formula	space group	functional	energy of formation [eV/atom]
monoclinic ZrTa2Nb3N6	Cm	PBEsol	-1.39
rhombohedral HgPtAs2	R3m	PBE	0.11